First-principles data

- tetragonal MnF3 (P4/m, No. 83): r2SCAN+U enthalpy of formation -2.8 eV/atom; vs observed: MnF3 (C2/c): formation enthalpy = -1071.1 kJ/mol, or -2.7753 eV/atom (298 K)
- orthorhombic Zn4Rh4Y3 (Immm, No. 71): r²SCAN volume-normalised absorption cross-section of a small spherical particle in water over 400–700 nm 14 μm²/μm³, volume-normalised absorption cross-section of a small spherical particle in water over 700–1350 nm 4.1 μm²/μm³